Simulation summary

Within PBEsol+U+SOC, tetragonal Hg4SSe2Te in P-4m2, No. 115 (cell parameters taken from Cd4SSe2Te) (remark: without LO-TO splitting) is found to have a maximum zone-center phonon frequency (no LO-TO splitting) of 229 cm^-1.
Within DFT (PBEsol), CuAu-I Ga0.5Al0.5As (at a pressure of 4 GPa) (remark: without LO-TO splitting) is found to have a maximum zone-center phonon frequency (no LO-TO splitting) of 388 cm^-1.